Calculated properties

When the (110) surface of PdTe5 [P2/m] is calculated with r²SCAN, the work function is 4.8 eV.
We ran r²SCAN on the tetragonal Y2GeS (100) surface [No. 141] and found that its work function is 3.6 eV.